First-principles data

rVV10 predicts that Zr substituting for Hf in HfRhNiZn in I-4m2 (1 in 8) (remark: doubtful: it includes the strain energy of another functional's geometry) has a substitution energy of 0.11 eV. MACE-MPA-0 (machine-learned potential) predicts that S at the O position (S_O) in Ba3SnO in Imma, No. 74 (1 in 6) has a substitution energy of 2.32 eV.